rhombohedral Bi1 La2 S1 in No. 166 | vdW-DF3-opt1 | D(E) averaged from about 0.4 eV below to about 0.4 eV above EF 0.463 states/eV per atom
Ba3WO5Cl2 in P21/m, neutral W vacancy, 44-atom cell | DFT (r2SCAN) | net spin magnetization integrated over the cell 2 Bohr magnetons | maximum atom-resolved spin moment 0.514 Bohr magnetons
anti-ThCr2Si2-type La2BiO2, Be_Bi defect, site fraction 1/5 | hybrid DFT (HSE06) | ΔE_sub 3.1 eV
monoclinic Nb1 S7 Se1 W3 in No. 8, two-dimensional structure, 2L | r2SCAN+D3(BJ) | D(E) averaged from about 0.2 eV below to about 0.2 eV above EF 0.282 states/eV per atom
orthorhombic Al1 In5 P4 Sb2 in No. 25, neutral Al_Sb defect, 24-atom supercell, referenced to the pure elements | r2SCAN+D3(BJ) (remark: doubtful) | E_f 2.1 eV
orthorhombic Al2 As3 In2 Sb1 in No. 38, Zn_Al defect, Zn doping level: 8.33% | DFT (PBEsol) | calculated occupied-unoccupied gap 0.000 eV
CrB-type MnB(1 0 0), thickness t = 4.4 Å | DFT (PBEsol) | D(E) averaged from about 0.2 eV below to about 0.2 eV above EF 0.684 states/eV per atom | DOS spin polarization near EF -12.73 % | maximum atom-resolved spin moment 2.450 Bohr magnetons
tetragonal Ag1 Au1 Ba2 Pb12 in No. 139 | DFT (PBEsol) | D(E) averaged from about 0.4 eV below to about 0.4 eV above EF 0.403 states/eV per atom | enthalpy of mixing ΔH_mix from the P4/mmm end members BaAgPb6 and BaAuPb6 -0.484 meV atom⁻¹
Cs3RbPd2Se4 in Cm | hybrid DFT (HSE06) | elastic-constant Debye temperature TD 156.2 K
tetragonal ordered Hf0.5Zr2.5In2(1 1 0) in No. 123, thickness t = 6.6 Å | DFT (PBEsol) | specific surface energy 1.5 J/m²
monoclinic Se5 Ta1 Te3 W3 in No. 6, neutral V_Te defect (next to 3 W), 24-atom supercell | DFT (r2SCAN) | D(E) averaged from about 0.4 eV below to about 0.4 eV above EF 0.320 states/eV per atom
hexagonal As1 C2 In1 Ta4 in No. 187, neutral In_As defect, 32-atom supercell, referenced to the pure elements | DFT (r2SCAN) | E_f 2.1 eV